Simulation summary

Fe2TiO5 (space group #63), compare: mixture by LDA against the same mixture → LDA decomposition energy (compound minus competing-phase mixture) 144 meV atom⁻¹